Calculated properties

At the r2SCAN level, a substitutional P impurity (P_Rh) in Rh (#225) (remark: not checked against measurements) shows a defect formation energy relative to the lowest-energy P site of 0.00 eV.